{"compound": "MoW2Nb", "space_group": "F-43m", "method": "DFT-PBEsol", "remark": "doubtful", "DOS within ~0.2 eV of EF [states/eV per atom]": 0.404}
{"compound": "Ti2In", "space_group": "Cmcm", "system": "-2.25% biaxial strain in the (001) plane, other dimensions held", "method": "HSEsol", "DOS within ~0.2 eV of EF [states/eV per atom]": 0.460, "strain energy [meV/atom]": 19.42, "average in-plane stress (tensile positive) [GPa]": -8.272}
{"compound": "Heusler InNi2Sc", "method": "DFT-r2SCAN", "DOS within ~0.2 eV of EF [states/eV per atom]": 0.588, "mean carrier speed at the Fermi energy [10⁵ m/s]": 5.105}
{"compound": "ZrNi2Si2", "space_group": "I4/mmm", "system": "-1.2% biaxial strain in the (001) plane", "method": "DFT (LDA)", "DOS within ~0.2 eV of EF [states/eV per atom]": 0.607, "strain energy [meV/atom]": 3.057, "average in-plane stress (tensile positive) [GPa]": -3.101}
{"compound": "InAl4N2As3", "space_group": "R3m", "method": "DFT-PBEsol", "DOS within ~0.2 eV of EF [states/eV per atom]": 0.090}
{"compound": "Sn2Pd", "space_group": "Fm-3m", "method": "DFT-r2SCAN", "DOS within ~0.2 eV of EF [states/eV per atom]": 0.357, "mean carrier speed at the Fermi energy [10⁵ m/s]": 10.25}
{"compound": "VTi3C2N2", "space_group": "Cmmm", "method": "DFT-r2SCAN", "DOS within ~0.2 eV of EF [states/eV per atom]": 0.442}
{"compound": "ZnV3", "space_group": "Cmmm", "method": "DFT-HSE06", "DOS within ~0.2 eV of EF [states/eV per atom]": 0.626, "mean carrier speed at the Fermi energy [10⁵ m/s]": 4.628, "modulus of rigidity (Hill average) [GPa]": 52.67, "VRH-averaged elastic modulus E [GPa]": 143.5, "νH": 0.362, "polycrystalline longitudinal elastic wave velocity vl [km s⁻¹]": 5.973}